According to SOGGA, the (100) surface of tetragonal BaMn2Ge2 in #139 (film thickness 8.1 Å) has a DOS near EF (about ±0.2 eV) of 0.615 states/eV per atom, a near-EF spin polarization of -20.43 % and a maximum site-projected spin moment of 2.755 μB.